Calculated properties

Crystal; Space group; Case; Method; Result
LaY3Hf2Zr2O14; C2/m; -; r²SCAN; CBM effective mass 0.76 m_e
Rb2Li2PbO4; C2/m; (010) surface, 5.1 Å film; r²SCAN; WF 3.57 eV